In3AlPAs3 (Pmm2), at p = 2 GPa | DFT (PBEsol) | volume 25.2 Å³/atom
MgGa2Zn2 (I4/mmm) | MACE-MPA-0 (machine-learned potential) | volume 18.3 Å³/atom